Compound	Space group	System	Method	Remark	Result
Hf2ZrSe4Te2	C2/m, No. 12	isolated sheet, thickness of 2 layers	optB88-vdW	doubtful	DOS within ~0.2 eV of E_F 0.127 states/eV per atom
BAs	-	(110) surface slab, slab thickness of about 14 Å	PBEsol	-	unit-cell edge length a 3.376 angstrom; lattice constant b 4.774 angstrom; mean nearest-neighbor separation 2.045 angstrom; thickness d from the bottommost to the topmost atom 12.17 angstrom
CsI	-	(110) surface slab, t ≈ 11 Å, outermost Cs atoms replaced with Tl	AM05	-	electron affinity 2.76 eV
V3As2Se3	P31m, No. 157	-	AM05	-	DOS within ~0.4 eV of E_F 0.790 states/eV per atom; spin polarization near the Fermi level 37.31 %; maximum site-projected spin moment 1.128 Bohr magnetons